Calculated properties

DFT (LDA) predicts that Sn2Mo2SSe7 [P3m1] (remark: doubtful: it includes the strain energy of another functional's geometry) has a formation enthalpy of -0.31 eV atom⁻¹.
DFT-PBEsol predicts that WGe2 [P6_222, hexagonal] has a formation enthalpy of 0.05 eV atom⁻¹.
vdW-DF2 gives NaK5S3 [P-62m, hexagonal] a formation enthalpy of -1.27 eV atom⁻¹.
DFT-PBEsol predicts that GeBiSbTe4 [I-4m2, tetragonal] has a formation enthalpy of -0.02 eV atom⁻¹.
MACE-MPA-0+D3(BJ) (machine-learned potential) gives NaKH2Se2 [Pm, monoclinic] (remark: doubtful: it relaxed to a cell whose proportions differ from the given one's by over 8%) a formation enthalpy of -0.70 eV atom⁻¹.
Measurements on GaSb (F-43m) find a formation enthalpy of -9.9 kcal/mol (298 K). WC gives 2H-GaSb a formation enthalpy of -0.11 eV atom⁻¹.
DFT-PBEsol gives HgZnCd3SeTe4 [C222, orthorhombic] (remark: doubtful: it includes the strain energy of another functional's geometry) a formation enthalpy of -0.36 eV atom⁻¹.
rev-vdW-DF2 gives Ge2TeSe [Pmc2_1, orthorhombic] a formation enthalpy of -0.14 eV atom⁻¹.
DFT-PBEsol gives GaInCd4O6 [P2/m, monoclinic] a formation enthalpy of -1.11 eV atom⁻¹.
DFT-PBE predicts that CuWK2F6 [Fm-3m, cubic] (remark: doubtful) has a formation enthalpy of -2.06 eV atom⁻¹.
MACE-MPA-0 (machine-learned potential) predicts that Al3O4 [Imma, orthorhombic] (remark: doubtful: it relaxed to a cell whose proportions differ from the given one's by over 8%) has a formation enthalpy of -2.73 eV atom⁻¹.
DFT-r2SCAN gives Au4CsSe3 [P4/mmm, tetragonal] (remark: doubtful: it includes the strain energy of another functional's geometry) a formation enthalpy of -0.10 eV atom⁻¹.